Simulation summary

At the HSE level, BaSrPb intermetallic (P4/nmm) (on the lattice of BaCaPb) shows a K0 of 31 GPa.

According to LDA, Ag2PdO2 (silver palladium oxide) (Immm) has a frequency of the lowest Γ-point optical mode (negative values denote imaginary frequencies) of 34.34 1/cm.

At the r²SCAN level, RuRh2In3 intermetallic (P4/mmm) shows an atomic volume of 16 Å^3/atom.

At the optPBE-vdW level, TiAu6Pb intermetallic (C2/m) shows an E_f of -0.2 eV/atom.

According to OFR2, B20 CoSi (P213) (+2% uniaxial strain along [111], other dimensions held) has a total energy per atom referenced to zero strain of 4.539 meV/atom and an applied uniaxial stress (σ > 0 for tension) of 7.672 GPa.

At the rev-vdW-DF2 level, Ti3S3Se2Te (P3m1) shows an E_f of -1.1 eV/atom.

At the r²SCAN level, MnRh2WO8 (manganese rhodium tungsten oxide) (Cmmm) (-3.6% biaxial strain in the (100) plane) shows a unit cell dimension a of 6.546 Å, a b-axis lattice constant of 6.230 Å, a lattice parameter c of 5.847 Å, a D_calc of 7.975 g/cc, a mean nearest-neighbor separation of 1.904 Å and a shortest W–neighbor distance in the first coordination shell of 1.896 Å.

At the LDA level, NiPt2 (Cmmm) shows a magnetization M of 0.3 μB per atom.

According to HSE, K3Ba6SbAs2O3 (C2/m) has a computed minimum direct energy gap of 0.990 eV and a hole effective mass mh* harmonically averaged over directions of 0.210 mₑ.

At the GGA-PBEsol level, BaLi4Sb2 (barium lithium antimonide) (R-3m) (+4.5% shear strain between [0001] and [11-20]) shows an optical transition energy (median) of 2.969 eV, a total energy per atom referenced to zero strain of 2.766 meV/atom and a shear stress component of 0.817 GPa.

At the MACE-MPA-0 (machine-learned potential) level, LaPt2Zn2 (I4/mmm) shows a polycrystalline shear modulus in the Voigt-Reuss-Hill approximation of 21.29 GPa, a modulus of elasticity (Hill average) of 59.33 GPa, a C11 of 114.6 GPa, a C12 of 67.19 GPa, a C13 of 86.50 GPa and a C33 of 140.9 GPa.

According to GGA-PBEsol, ordered Ta1.5Nb0.5O5 (Cm) (-0.8% biaxial strain in the (001) plane) has a total energy per atom referenced to zero strain of 2.857 meV/atom and a mean biaxial stress (tension positive) of -3.648 GPa.

At the MACE-MPA-0 (machine-learned potential) level, YSc2In2N5 (yttrium scandium indium nitride) (R3m) (+0.5% uniaxial strain along [0001]) shows an atomic volume of 13 Å^3/atom.

At the MGGAC level, SnTiBr6 (Fm-3m) shows a computed E_gap of 1.5 eV.

According to PET-OMat-S (machine-learned potential), RuCo2Ni2 intermetallic (C2/m) has a K0 of 170 GPa.

According to r²SCAN, chalcopyrite AgAlSe2 (-1.6% uniaxial strain along [110]) has an optical transition energy (median) of 5.859 eV, a total energy per atom referenced to zero strain of 1.082 meV/atom and an applied uniaxial stress (σ > 0 for tension) of -0.871 GPa.

According to rev-vdW-DF2, GaBNSb (P3m1) has a density of states within about 0.4 eV of the Fermi energy of 0.154 states/eV per atom.

At the r²SCAN level, Ga2Al4N3As3 (Cm) (+2% uniaxial strain along [010], other dimensions held) shows a mean nearest-neighbor separation of 2.069 Å, a shortest As–neighbor distance in the first coordination shell of 2.316 Å and a longest As–neighbour distance in the first coordination sphere of 2.497 Å.

According to GGA-PBEsol, CsSrH3 (cesium strontium hydride) (Pm-3m) (on the lattice of CsCaH3) has a me* of 0.39 mₑ.

According to SevenNet-l3i5 (machine-learned potential), RbMg4Bi3 intermetallic (P4/mmm) has an E_f of -0.3 eV/atom.

At the r²SCAN level, La2AgPb intermetallic (Fm-3m) shows an E_f of -0.5 eV/atom.

At the rev-vdW-DF2 level, CdHg4SeTe4 (Imm2) (-2% biaxial strain in the (001) plane) shows a computed E_gap of 0.0 eV.

According to HSE, SrTa4O11 (strontium tantalum oxide) (P6322) (at 12 GPa) has a computed E_gap of 5.3 eV.

According to GGA-PBEsol, AgMnZnAsTe4 (I-4) has a maximum site-projected spin moment of 4.063 μB and a hole effective mass mh* harmonically averaged over directions of 0.537 mₑ.